KFeO2 (I-42d); r²SCAN+U, Reuss's bound at 300 K; r2SCAN+U Reuss bulk modulus B_R at 300 K 53 GPa